{"compound": "Sr2Zr3N5", "space_group": "P63/mmc", "method": "r2SCAN", "V/N [Å³ per atom]": 14.1}
{"compound": "Rh2Ge3Te3", "space_group": "Pca21, #29", "system": "(010) surface plane", "method": "r2SCAN+rVV10", "γ_surf [J/m^2]": 0.19}
{"compound": "MgHf2N2", "space_group": "R-3m, #166", "method": "r2SCAN", "V/N [Å³ per atom]": 13.7}
{"compound": "CaCd2ZnO4", "space_group": "R-3m, #166", "method": "HSE06", "calculated energy band gap [eV]": 2.31}
{"compound": "Cs2Ti9Pb5Bi6", "space_group": "R-3m, #166", "method": "r2SCAN+rVV10", "remark": "the magnetic order is undecided", "magnetic moment [Bohr magnetons per atom]": 0.10}
{"compound": "Ti8TaW11N20", "space_group": "Pm, #6", "method": "r2SCAN", "V/N [Å³ per atom]": 9.9}
{"compound": "LaZr2N3", "space_group": "Immm", "method": "r2SCAN", "density [g/cc]": 7.21, "E_coh [eV/atom]": 6.63, "density of states at the Fermi level [per eV per atom]": 0.307}
{"compound": "MgZnBe3Se3S2", "space_group": "Cmc21, #36", "method": "r2SCAN+rVV10", "ΔH_f [eV/atom]": -1.07}